Calculated properties

We ran RPBE on a NiCoGeSi(010) slab in P2_1/m, monoclinic (slab thickness = 6.5 Å) (remark: doubtful: it includes the strain energy of another functional's geometry) and found that its E_surf is 1.72 J/m².

When a chalcopyrite GaCuSe2(110) slab (slab thickness = 5.9 Å) is calculated with PET-OMAD-S (machine-learned potential), the E_surf is 0.35 J/m².